DFT results

| formula | system | method | remark | change in the mean binding-energy difference O 1s less Ga 2p (relative to crystalline β-Ga2O3, mean over 8 quenched samples) [eV] | change in the mean binding-energy difference O 1s less Ga 2p (relative to crystalline β-Ga2O3, lowest of 8 quenched samples) [eV] | change in the mean binding-energy difference O 1s less Ga 2p (relative to crystalline β-Ga2O3, highest of 8 quenched samples) [eV] | scatter (1σ) of the change in the mean binding-energy difference O 1s less Ga 2p (over 8 quenched samples) [eV] | change in the mean binding-energy difference O 1s less In 3d (relative to crystalline In2O3, mean over 8 quenched samples) [eV] | change in the mean binding-energy difference O 1s less In 3d (relative to crystalline In2O3, lowest of 8 quenched samples) [eV] |
|---|---|---|---|---|---|---|---|---|---|
| amorphous InGaZnO4 of low density (5.24 g/cm³) | defect-free | r2SCAN ΔSCF | such values missed their lab check; a learned potential made the glass | -0.23 | -0.27 | -0.14 | 0.05 | 0.16 | 0.03 |